DSH run on Ag2 Ni1 O4 Pt1 (space group #10), uniaxial [010] strain of -3% (remark: doubtful: the k-points may have missed a band edge, or a crossing of bands) finished: calculated energy band gap = 2.3 eV
HSE run on Ru1 Ta1 (space group #129) finished: calculated energy band gap = 0.0 eV
r²SCAN run on ordered CdSe0.5Te0.5 (space group #122), 1 GPa finished: calculated energy band gap = 1.1 eV
HSE run on Al1 Ni1 Ru1 Sc1 (space group #216) finished: calculated energy band gap = 0.0 eV
DSH run on Cd1 In2 N4 Si1 (space group #121), 10 GPa finished: calculated energy band gap = 2.1 eV
PBEsol0 run on K1 Rh1 Te2 (space group #166) finished: calculated energy band gap = 1.6 eV
HSE run on Pb2 Rh1 (space group #140) finished: calculated energy band gap = 0.0 eV; vs experimental value: band gap = 0 eV (C16, a metal, no gap)
HSE run on C4 Ge1 Hf2 Ti1 (space group #156), in the Hf2TiSiC4 lattice finished: calculated energy band gap = 1.6 eV